Computed values

Calculations on a surface Co atom (bonded to 9 Co, and to F of the adsorbate; level with the adsorbate-free surface's top heavy atom; one of 7 alike) beside the adsorbed product of the step WF6 → WF5* + F* on clean Co(0001) (adsorbate coverage of 1.19 per nm²) with RPBE ΔSCF on r2SCAN+rVV10 geometries (remark: its lab check passed, but had no case like this; its calibration, in a metal, may not carry over; the product may have lower forms; about the mean of a spin-split line) yield a Co 2p3/2 core-level binding energy relative to EF (calibrated against one experimental peak) of 778.10 eV. Calculations on a Co atom (bonded to 7 C) of intact adsorbed CoCp(CO)2 on clean anatase TiO2(101) (adsorbate coverage of 0.86 per nm²) with PBEsol ΔSCF on r2SCAN+rVV10 geometries (remark: its lab check passed, but had no case like this; its calibration, in a metal, may not carry over; less sure for a transition metal in a compound) yield a Co 2p3/2 core-level binding energy (CLBE, from the surface's pre-adsorption vacuum level, aligned to one measured peak) of 786.20 eV. With r2SCAN ΔSCF on r2SCAN+rVV10 geometries, we obtain for a Co atom (in C12H9Co2O6; bonded to 4 C; one of 2 alike) of reacted dicobalt hexacarbonyl tert-butylacetylene (split into C12H9Co2O6 (on Pt) and H (on Pt)) on clean Pt(111) (adsorbate coverage of 0.94 per nm²) (remark: its lab check passed, but had no case like this; its calibration, in a metal, may not carry over; other products may be lower; less sure for a transition metal in a compound) a Co 2p3/2 core-level binding energy relative to EF (calibrated against one experimental peak) of 779.10 eV. Calculations on a Co atom (bonded to 7 C, and to Hf of the surface) of intact adsorbed CoCp(CO)2 on clean (-111) face of HfO2 in the monoclinic phase (adsorbate coverage of 0.76 per nm²) with PBEsol ΔSCF on r2SCAN+rVV10 geometries (remark: its lab check passed, but had no case like this; its calibration, in a metal, may not carry over; less sure for a transition metal in a compound) yield a Co 2p3/2 core-level binding energy (CLBE, from the surface's pre-adsorption vacuum level, aligned to one measured peak) of 785.24 eV.